First-principles data

- Y3SiN4H (space group I4/mcm, no. 140): DFT-r2SCAN net magnetic moment 0.00 μB/atom
- Sr2BiTaO6 (space group P21/c, no. 14): r2SCAN+rVV10, without spin-orbit coupling, averaged at 300 K, over all directions mean hole mass 0.60 mₑ
- Ba3HgMn4(SO4)8 (space group P1, no. 1): r2SCAN+U largest atomic moment 4.29 μB, magnetisation 0.17 T
- Mg2IrB2 (space group P4/mbm, no. 127): DFT-r2SCAN calculated band gap 0.00 eV
- Ni16Ge14BAs (space group Pm, no. 6): DFT-r2SCAN net magnetic moment 0.00 μB/atom
- Cs2Cd3Te4 (space group Ibam), Na on Cd's site: the study of a defect (r2SCAN+rVV10, against HSE06's band edges, with one trapped carrier's self-interaction removed) defect's formation energy in mid-gap, under the growth that favours it -0.16 eV
- GeSe (space group R-3m, no. 166): r2SCAN+D4 shear modulus 21 GPa, Young's modulus 51 GPa
- Mg7Mn8Sc4O21 (space group C2/m, no. 12): DFT-HSE06 volume 10.8 Å³/atom
- Zr2N2Te (space group P42/nmc): DFT-HSE06 calculated band gap 1.53 eV
- Li3LuO3 (space group P21/m, no. 11): DFT-HSE06 calculated band gap 6.27 eV
- Na2Ta3Ru8In2Sn5 (space group P4/mmm, no. 123): r2SCAN+rVV10 mean surface energy of the equilibrium shape 1.05 J/m², share of the equilibrium shape on its main form of face 59 %, flatness of the equilibrium shape 2.97, elongation of the equilibrium shape 1, sphericity of the equilibrium shape 0.75, formation energy of a 5 nm particle -0.148 eV per atom
- U18Zr12C29 (space group Pm, no. 6), NSP calculation: DFT-r2SCAN volume 14.4 Å³/atom